Simulation summary

Formula, Symmetry, Case, Method, Remark, Result
InAl2P3, "Imm2, no. 44", at 3 GPa, r2SCAN meta-GGA, -, lattice parameter a 3.919 Å; b-axis lattice constant 11.76 Å; length of lattice vector c 5.550 Å; mass per unit volume 3.398 g cm⁻³; average nearest-neighbour interatomic distance 2.366 Å; minimum distance from Al to its nearest neighbors 2.335 Å
Hf2Nb2Zn, "I4/mmm, no. 139", -, DFT-LDA, -, density of states within about 0.2 eV of the Fermi energy 1.024 states/eV per atom
Hf2V3Pt, "R-3m, no. 166", -1.5% uniaxial strain along [0001], r2SCAN meta-GGA, without LO-TO splitting, highest optical phonon frequency at Γ 338 cm⁻¹
BaSrAsI, "R3m, no. 160", -, optB88-vdW, -, electron effective mass 0.48 m0
Y3PdZn2, "P4/mmm, no. 123", -, TPSS, -, density of states within about 0.2 eV of the Fermi energy 0.713 states/eV per atom
Al4P3As, "R3m, no. 160", at 6 GPa, GGA-PBEsol, -, lowest zone-centre optic mode frequency (negative when imaginary) 60.43 cm⁻¹; orientation-averaged phonon thermal conductivity at 300 K 36.45 W m⁻¹ K⁻¹; lattice thermal conductivity perpendicular to the c axis at 300 K 42.67 W m⁻¹ K⁻¹; Tr(κL)/3 at 300 K with zero isotopic mass variance 36.45 W m⁻¹ K⁻¹
RbNaTe, "P4/nmm, no. 129", -, GW (G0W0@r²SCAN), -, computed minimum direct band gap 3.645 eV
V5Fe, "Cmmm, no. 65", -, MACE-MPA-0 (machine-learned potential), without LO-TO splitting, highest optical phonon frequency at Γ 280 cm⁻¹
Au2B, P63/mmc, -, optPBE-vdW, -, density of states within about 0.2 eV of the Fermi energy 0.351 states/eV per atom
Ca2PdAu, "Fm-3m, no. 225", +1% biaxial strain in the (110) plane, GGA-PBEsol, without LO-TO splitting, highest optical phonon frequency at Γ 215 cm⁻¹
RbKMgO2, "I4mm, no. 107", -, DFT-LDA, without LO-TO splitting, highest optical phonon frequency at Γ 808 cm⁻¹
Ga2Al3N3As2, "Imm2, no. 44", -, HSE06 hybrid DFT, doubtful: it includes the strain energy of another functional's geometry, formation energy per atom -0.5 eV/atom